{"formula": "HfTiMnAu", "sg": "P4mm", "case": "on the lattice of HfTiMnNi", "xc": "HSE06", "remark": "without LO-TO splitting", "highest optical phonon frequency at Γ [cm-1]": 369}
{"formula": "Sc2TiSiC", "sg": "P4/mmm", "xc": "HSE06", "remark": "without LO-TO splitting", "highest optical phonon frequency at Γ [cm-1]": 644}
{"formula": "Ag2Cu", "sg": "I4/mcm", "xc": "vdW-DF-C09", "remark": "without LO-TO splitting", "highest optical phonon frequency at Γ [cm-1]": 293}
{"formula": "trigonal Ba2SCl2", "sg": "P-3m1", "xc": "optB88-vdW", "remark": "without LO-TO splitting", "highest optical phonon frequency at Γ [cm-1]": 192}
{"formula": "trigonal La3In2Ga", "sg": "P-3m1", "case": "-1.5% axial strain in the [11-20] direction", "xc": "PBEsol", "remark": "without LO-TO splitting", "highest optical phonon frequency at Γ [cm-1]": 144}
{"formula": "tetragonal PtAu3", "sg": "P4/mmm", "case": "lattice parameters set to NiAu3 values", "xc": "HSE06", "remark": "without LO-TO splitting", "highest optical phonon frequency at Γ [cm-1]": 194}
{"formula": "orthorhombic La2IrPd", "sg": "Amm2", "xc": "PET-OMat-S (machine-learned potential)", "remark": "without LO-TO splitting", "highest optical phonon frequency at Γ [cm-1]": 128}
{"formula": "Ru2Co", "sg": "P63/mmc", "case": "on the lattice of Fe2Co", "xc": "r²SCAN", "remark": "doubtful; without LO-TO splitting", "highest optical phonon frequency at Γ [cm-1]": 350}
{"formula": "hexagonal CaZnAl", "sg": "P-62m", "xc": "PET-MAD-S 1.6 (machine-learned potential)", "remark": "without LO-TO splitting", "highest optical phonon frequency at Γ [cm-1]": 269}
{"formula": "TaW2N3", "sg": "Cm", "xc": "PBEsol", "remark": "without LO-TO splitting", "highest optical phonon frequency at Γ [cm-1]": 578}
{"formula": "trigonal TiNbAu", "sg": "P-3m1", "xc": "PBEsol", "remark": "without LO-TO splitting", "highest optical phonon frequency at Γ [cm-1]": 277}
{"formula": "monoclinic Mg2CdHgZnSe5", "sg": "Cm", "xc": "PBEsol", "remark": "without LO-TO splitting", "highest optical phonon frequency at Γ [cm-1]": 293}